Computed values

| Formula | System | Method | Remark | Mean S-Nb ICOHP (added S bonded to 3 Nb) [eV] | Mean S-Nb bond order ICOBI (added S bonded to 3 Nb) |
|---|---|---|---|---|---|
| S-covered Nb(110) at a coverage of 6.5 S atoms/nm², starting from the clean surface | 0.92 nm² cell | r2SCAN+rVV10 | from a provisional projection | -3.42 | 0.60 |